Task: estimate the r2SCAN+rVV10 result for ordered Rb0.5K0.5OH (#4).
Answer: K_0 31 GPa

Q: What does G0W0@HSE06 with spin-orbit coupling give for Sc2TeS2 (#71)?
A: The signed inversion gap at the G0W0 level (negative when bands are inverted) is 2.64 eV and the class margin from G₀W₀ quasiparticle energies is 2.64 eV.

Q: What does DFT (PBEsol) give for Mo2Ni3Ge (#194)?
A: The E_form is -0.23 eV atom⁻¹.

Task: estimate the AMSET (on r2SCAN's bands) result for Ag2SiS3 (#14).
Answer: electron drift mobility in the PV cell 59.7 cm2/V·s and hole drift mobility in the PV cell 2.8 cm2/V·s

Task: estimate the hybrid DFT (HSE06) result for HfSbTe (Immm).
Answer: net spin moment 0.00 μ_B/atom

Q: What does DFT (r2SCAN) give for cadmium germanium phosphide chalcopyrite?
A: The shear modulus is 39 GPa and the Young's modulus of elasticity is 99 GPa.

Task: estimate the DFT (r2SCAN) result for MnVTe3 (2-1-12) (#163).
Answer: E_surf 0.43 J/m^2

Task: estimate the hybrid DFT (HSE06) result for MgTe2O5 (#60).
Answer: theoretical direct gap E_g^dir 3.34 eV

Task: estimate the DFT (r2SCAN) result for Mg3WN4 (#31).
Answer: net spin moment 0.00 μ_B/atom

Q: What does HSE06 with independent particles, at long wavelengths give for Ga2AlTe3 (#12) (wavelength: 405)?
A: The n(0) (HSE06, IPA) is 2.81 and the long-wavelength birefringence in the independent-particle approximation with HSE06 bands is 0.113.

Q: What does DFT (r2SCAN) give for Hf6NiGa2 (11-20) (#189) (no spin)?
A: The E_surf is 1.98 J/m^2.

Q: What does DFT (r2SCAN) give for Mo2Fe21C6 (#225)?
A: The ρ is 8.22 g/cm^3, the E_compound − E_competing phases is 164 meV/atom, the cohesion energy is 5.20 eV atom⁻¹ and the total DOS at the Fermi energy is 0.56 per eV per atom.

Task: estimate the the RPA on a reaction (on r2SCAN's orbitals, with some energies from r2SCAN) result for Mg3PtAg2 (#164) (remark: with the correction of another form of a product).
Answer: energy to release solid magnesium in the random phase approximation 0.26 eV per Mg atom

Q: What does DFT (r2SCAN) give for Mn5Co6Ga (10-12) (#164)?
A: The E_surf is 2.21 J/m^2.

Q: What does DFT (r2SCAN) give for filled skutterudite CeRu4P12 (remark: the magnetic order is undecided)?
A: The net spin moment is 0.00 μ_B/atom.

Task: estimate the DFT (r2SCAN) result for the (121) surface of FeIr4 (I4/m).
Answer: workfunction 5.29 eV